- α-cristobalite SiO2(101) with a surface NH2 density of 4.9 nm⁻², band of the bend of NH bonded to two Si (one mode per cell) at the reacting site after the step N-H* + SiMe3(NMe2) → N-SiMe3* + HNMe2, lateral cell size 1.6 nm²: r2SCAN+rVV10 (remark: such values missed their lab check in r2SCAN+rVV10; one of several forms of this termination; the product may have lower forms) harmonic vibrational wavenumber ν̃ 1219 cm⁻¹
- clean Si(001)-2×1, band of the twist of SiH2 bonded to two Si (mixed with the motion of the slab's own bonds; one mode per cell) at the reacting site after the step SiH2(g) → SiH2* (at the two atoms of one dimer (bare Si and bare Si)), 2.4 nm² cell: rev-vdW-DF2 (remark: the product may have lower forms) harmonic vibrational wavenumber ν̃ 534 cm⁻¹